Computed values

| Formula | System | Theory | Remark | Result |
|---|---|---|---|---|
| OH-terminated 4H-SiC(0001), one OH per outermost Si atom | ordered monolayer of the silanetriol C6H3F5O3Si (O-H* + R-Si(OH)3 → O-Si(OH)2R* + H2O, R = pentafluorophenyl), surface density 3.49 molecules per nm², 2 in each cell | r²SCAN+rVV10 on rev-vdW-DF2 geometries | this kind of calculation missed its lab check; on the hexagonally stacked one of this polytype's two terraces; such changes were mostly too negative; the silanes aren't cross-linked; the uncoated slab has two close forms, which differ in work function | work function change upon coating (vacuum level shift, no band bending) 1.27 eV |
| clean Ir(111) single-crystal surface | ordered monolayer of the thiol C11H24OS (R-SH → RS* + ½ H2, R = 11-hydroxyundecyl), surface density 4.49 molecules per nm², 2 in each cell | optB88-vdW on rev-vdW-DF2 geometries | this kind of calculation missed its lab check; such changes were mostly too negative; noisy by about 0.05 eV | change in work function after coating (Δφ) -2.31 eV |
| clean RuAl(110) | ordered monolayer of the phosphonic acid C18H39O3P (R-PO(OH)2 → RPO3H* + ½ H2, R = octadecyl), surface density 3.99 molecules per nm², 1 in each cell | optB88-vdW on rev-vdW-DF2 geometries | this kind of calculation missed its lab check; r2SCAN+rVV10's magnetism here may be an artefact; such changes were mostly too negative; noisy by about 0.05 eV | change in work function after coating (Δφ) -1.19 eV |
| clean Ag(111) single-crystal surface | ordered monolayer of the thiol C6HF5S (R-SH → RS* + ½ H2, R = pentafluorophenyl), surface density 3.97 molecules per nm², 2 in each cell | BEEF-vdW on rev-vdW-DF2 geometries | this kind of calculation missed its lab check; without the metal adatoms that real thiolates bind; such changes were mostly too negative | change in work function after coating (Δφ) 1.31 eV |
| clean rutile TiO$_2$(110) slab | ordered monolayer of the carboxylic acid C8H8O2 (R-COOH → RCOO* + H*, R = benzyl, H* on a surface anion), surface density 2.61 molecules per nm², 1 in each cell | optB88-vdW on rev-vdW-DF2 geometries | this kind of calculation missed its lab check; sensitive to the slab's thickness; such changes were mostly too negative | work function change upon coating (vacuum level shift, no band bending) -1.76 eV |
| unpassivated (10$\bar{1}$0) face of wurtzite ZnO | ordered monolayer of the sulfonic acid C10H5F17O3S (R-SO3H → RSO3* + H*, R = 1H,1H,2H,2H-perfluorodecyl, H* on a surface anion), surface density 2.98 molecules per nm², 1 in each cell | rev-vdW-DF2 | this kind of calculation missed its lab check; such changes were mostly too negative | work function change upon coating (vacuum level shift, no band bending) 0.70 eV |
| bare TiC(100) | ordered monolayer of the phosphonic acid C8H19O3P (R-PO(OH)2 → RPO3H* + ½ H2, R = octyl), 3.06 molecules per nm², 2 per cell | BEEF-vdW on rev-vdW-DF2 geometries | this kind of calculation missed its lab check; such changes were mostly too negative | change in work function after coating (Δφ) -0.11 eV |
| clean Al(111) single-crystal surface | ordered monolayer of the amine C8H19N (R-NH2 → RNH2*, R = octyl), surface density 4.84 molecules per nm², 1 in each cell | BEEF-vdW on rev-vdW-DF2 geometries | this kind of calculation missed its lab check; such changes were mostly too negative; a thicker slab binds a little more weakly; its size may be too small, as electrons can leak through the layer | change in work function after coating (Δφ) -2.39 eV |
| bare AlN(10-10) | ordered monolayer of the carboxylic acid C12H25NO2 (R-COOH → RCOO* + H*, R = 11-aminoundecyl, H* on a surface anion), 4.32 molecules per nm², 2 per cell | optB88-vdW on rev-vdW-DF2 geometries | this kind of calculation missed its lab check; such changes were mostly too negative | work function change upon coating (vacuum level shift, no band bending) -0.94 eV |
| hydroxylated monoclinic-phase ZrO$_2$ ($\bar{1}$11), bridging OH density 4.5 per nm² | ordered monolayer of the aminosilane C14H16F17NSi (O-H* + R-SiMe2(NMe2) → O-SiMe2R* + HNMe2, R = 1H,1H,2H,2H-perfluorodecyl), surface density 2.25 molecules per nm², 1 in each cell | optB88-vdW on rev-vdW-DF2 geometries | this kind of calculation missed its lab check; such changes were mostly too negative | work function change upon coating (vacuum level shift, no band bending) 0.34 eV |
| β-Ga$_2$O$_3$, clean (010) surface | ordered monolayer of the phosphonic acid C18H39O3P (R-PO(OH)2 → RPO3H* + H*, R = octadecyl, H* on a surface anion), surface density 4.37 molecules per nm², 3 in each cell | r²SCAN+rVV10 on rev-vdW-DF2 geometries | this kind of calculation missed its lab check; such changes were mostly too negative; protons moved, so the layer isn't quite the equation's product | work function change upon coating (vacuum level shift, no band bending) -1.08 eV |
| clean Au(111) single-crystal surface | ordered monolayer of the carboxylic acid C12H22O2 (R-COOH → RCOO* + ½ H2, R = undec-10-enyl), surface density 5.49 molecules per nm², 2 in each cell | rev-vdW-DF2 | this kind of calculation missed its lab check; such changes were mostly too negative; without the herringbone reconstruction | change in work function after coating (Δφ) -0.67 eV |
| clean Ru(10$\bar{1}$0) single-crystal surface | ordered monolayer of the thiol C8H18S (R-SH → RS* + ½ H2, R = octyl), surface density 4.36 molecules per nm², 1 in each cell | r²SCAN+rVV10 on rev-vdW-DF2 geometries | this kind of calculation missed its lab check; such changes were mostly too negative | change in work function after coating (Δφ) -1.01 eV |
| clean TiN(100) | ordered monolayer of the carboxylic acid C12H24O3 (R-COOH → RCOO* + ½ H2, R = 11-hydroxyundecyl), surface density 4.48 molecules per nm², 2 in each cell | rev-vdW-DF2 | this kind of calculation missed its lab check; such changes were mostly too negative | change in work function after coating (Δφ) 0.10 eV |
| bare Ta(110) | ordered monolayer of the alcohol C18H38O (R-OH → RO* + ½ H2, R = octadecyl), 3.72 molecules per nm², 2 per cell | r²SCAN+rVV10 on rev-vdW-DF2 geometries | this kind of calculation missed its lab check; such changes were mostly too negative | change in work function after coating (Δφ) -2.27 eV |
| clean rutile SnO$_2$(110) slab | ordered monolayer of the carboxylic acid C13H23F3O2 (R-COOH → RCOO* + H*, R = 12,12,12-trifluorododecyl, H* on a surface anion), surface density 3.11 molecules per nm², 2 in each cell | rev-vdW-DF2 | this kind of calculation missed its lab check; sensitive to the slab's thickness; such changes were mostly too negative | work function change upon coating (vacuum level shift, no band bending) -0.98 eV |